Simulation summary

Formula & Symmetry & Method & Result \\
\hline
AlFe4V3 & Pmmm, no. 47 & DFT (r2SCAN) & Poisson's ratio 0.16; incompressibility K 90.5 GPa \\
MnTi3P6O24 & R3, no. 146 & r2SCAN+U & Poisson's ratio 0.16; A^U 0.88 \\
Cr5Si & Cmmm, no. 65 & DFT (r2SCAN) & Poisson's ratio 0.13; incompressibility K 108 GPa; A^U 0.11 \\